DFT results

At the r2SCAN meta-GGA level, Na<sub>3</sub>SbS<sub>3</sub> (space group #198) shows a high-frequency dielectric constant of 4.70.
According to r2SCAN meta-GGA, PbSnTe<sub>2</sub> (space group #166) has a high-frequency dielectric constant of 33.37. When Pb0.50Sn0.50Te (alloy, NaCl type, Fm-3m) is measured, the electronic permittivity is 35.3 (4.5e+20 carriers per cm³, 77 K, p-type, Drude fit, infrared reflectivity).
According to r2SCANh, wurtzite ZnO (space group #186) has a high-frequency dielectric constant of 3.91, a min. optical phonon freq. (Γ point) of 95 cm⁻¹ and a highest phonon frequency at Γ with the non-analytical term correction of 587 cm⁻¹. Measurements on it find an electronic permittivity of 3.72.
According to r2SCAN meta-GGA, BaZnGeSe<sub>4</sub> (space group #40) has a high-frequency dielectric constant of 5.55, a min. optical phonon freq. (Γ point) of 39 cm⁻¹, a highest phonon frequency at Γ with the non-analytical term correction of 305 cm⁻¹ and a mean polar phonon frequency of 105 cm⁻¹.
According to HSE06, on the structure from r2SCAN+U, Ca<sub>5</sub>CuO<sub>6</sub> (space group #12) has a high-frequency dielectric constant of 3.70.
At the HSE06 hybrid DFT level, Na5InO4 (space group Pmmn) shows a high-frequency dielectric constant of 2.71, a min. optical phonon freq. (Γ point) of 91 cm⁻¹ and a highest phonon frequency at Γ with the non-analytical term correction of 584 cm⁻¹.
According to r2SCAN meta-GGA, ZnInAlS<sub>4</sub> (space group #82) has a high-frequency dielectric constant of 5.10, a min. optical phonon freq. (Γ point) of 91 cm⁻¹, a highest phonon frequency at Γ with the non-analytical term correction of 475 cm⁻¹ and a mean polar phonon frequency of 176 cm⁻¹.
At the r2SCAN meta-GGA level, Sc<sub>2</sub>GeO<sub>5</sub> (space group #15) shows a high-frequency dielectric constant of 3.67, a min. optical phonon freq. (Γ point) of 99 cm⁻¹ and a highest phonon frequency at Γ with the non-analytical term correction of 871 cm⁻¹.